{"compound": "Ru2Co2NiSi10", "space_group": "C2/m", "method": "PET-OMat-S (machine-learned potential)", "formation energy [eV per atom]": -0.4}
{"compound": "Ta3W3Mo", "space_group": "Cm", "system": "neutral missing Ta atom (V_{Ta}) (site 3 of 3), 28-atom cell, from the pure elements", "method": "PET-OMAD-S (machine-learned potential)", "formation energy [eV]": 3.8}
{"compound": "GaAl3As3Sb(11-20) slab", "space_group": "P3m1", "system": "10.2 Å film", "method": "HISS", "remark": "doubtful: it includes the strain energy of another functional's geometry", "surface energy [J/m²]": 0.7}
{"compound": "Al4CO4", "space_group": "Cmc21", "method": "r²SCAN+rVV10", "calculated widest gap near the Fermi level [eV]": 4.256, "calculated gap between filled and empty levels [eV]": 4.256}
{"compound": "LuYO4(0 1 0) slab", "space_group": "Cm", "system": "5.4 Å film", "method": "r²SCAN+D3(BJ)-ATM", "calculated band gap [eV]": 2.8}
{"compound": "MnPtGe", "space_group": "P-6m2", "method": "MACE-MPA-0 (machine-learned potential)", "shear modulus (Hill average) [GPa]": 37.70, "Young's modulus (Hill average) [GPa]": 103.4, "elastic constant C11 [GPa]": 229.7, "elastic constant C12 [GPa]": 174.2, "elastic constant C13 [GPa]": 71.41, "elastic constant C33 [GPa]": 169.5}
{"compound": "TiNbMo2", "space_group": "Fm-3m", "system": "(110) surface, 4.5 Å film", "method": "GGA-PBEsol", "work function [eV]": 4.6}
{"compound": "CoMnS3(0 1 0) slab", "space_group": "P21/m", "system": "6.5 Å film", "method": "PBEsol+SOC", "remark": "doubtful", "surface energy [J/m²]": 0.8}
{"compound": "Ca2ScPt7P3", "space_group": "I-4m2", "system": "neutral antisite Sc on the Pt sublattice (Sc_{Pt}) (site 2 of 4), 26-atom cell, from the pure elements", "method": "OFR2", "remark": "doubtful: it includes the strain energy of another functional's geometry", "formation energy [eV]": 0.6}
{"compound": "Na2CaPbCl6", "space_group": "R3", "system": "S substitutional on Cl (S_{Cl}) (site 2 of 2), 1 in 18", "method": "DD-r²SCANH", "remark": "doubtful", "calculated widest gap near the Fermi level [eV]": 3.858}
{"compound": "AgZn7Ga4", "space_group": "P-3m1", "system": "neutral antisite Ag on the Zn sublattice (Ag_{Zn}) (site 2 of 4), 48-atom cell, from the pure elements", "method": "r²SCAN", "formation energy [eV]": 0.0}
{"compound": "ScCuHfS4", "space_group": "Imma", "method": "HSE", "calculated widest gap near the Fermi level [eV]": 0.908, "calculated gap between filled and empty levels [eV]": 0.908}
{"compound": "Ba2Sr7(0001) slab", "space_group": "P-3m1", "system": "12.3 Å film", "method": "HISS", "remark": "doubtful: it includes the strain energy of another functional's geometry", "surface energy [J/m²]": 0.4}
{"compound": "CaNb2Ir2", "space_group": "I4/mmm", "method": "vdW-DF-cx", "density of states within about 0.4 eV of the Fermi level [states/eV per atom]": 0.534}
{"compound": "Nb5Si3", "space_group": "P63/mcm", "system": "Sb substitutional on Nb (Sb_{Nb}) (8-fold site), 1 in 20", "method": "rev-vdW-DF2", "remark": "doubtful: it includes the strain energy of another functional's geometry", "substitution energy [eV]": 3.8}
{"compound": "W3SeS5", "space_group": "Cm", "method": "TASK", "calculated band gap [eV]": 1.3}
{"compound": "Pd6AgBi", "space_group": "P4/mmm", "system": "neutral N in an interstitial position (N_{i}), 32-atom cell", "method": "OFR2", "remark": "doubtful: the average over energy may be far from the value at the Fermi level itself, and can even change the other way", "density of states within about 0.4 eV of the Fermi level [states/eV per atom]": 0.677}
{"compound": "Al2PSb", "space_group": "Cm", "system": "As substitutional on Sb (As_{Sb}) (site 1 of 3), 11.1% As", "method": "revTPSS", "calculated widest gap near the Fermi level [eV]": 0.823, "calculated gap between filled and empty levels [eV]": 0.823}
{"compound": "NbVMo3(0 0 1) slab", "space_group": "Cmcm", "system": "4.4 Å film", "method": "r²SCAN+D3(BJ)-ATM", "work function [eV]": 4.5}
{"compound": "Ti3Cu4Al2", "space_group": "P-3m1", "method": "GGA-PBEsol", "net magnetic moment [μB per atom]": 0.1}
{"compound": "BaIrPtGa2", "space_group": "P4/nmm", "system": "neutral Ga-on-Ir antisite, 30-atom cell, from the pure elements", "method": "r²SCAN", "formation energy [eV]": 0.7}
{"compound": "YPd3Au4", "space_group": "I4/mmm", "system": "(100) surface, 8.1 Å film", "method": "HSE12", "calculated band gap [eV]": 0.0}
{"compound": "CuPSe", "space_group": "Pnma", "method": "GGA-PBEsol", "lowest optical phonon at the zone centre (negative if imaginary) [cm⁻¹]": 45.06}
{"compound": "BaPtPdIn2(1 0 0) slab", "space_group": "P4/nmm", "system": "9.5 Å film", "method": "r²SCAN", "remark": "doubtful: the cells may differ in a second way, such as a distortion that only some of them made, so their differences needn't come from the stated change", "surface energy [J/m²]": 0.7}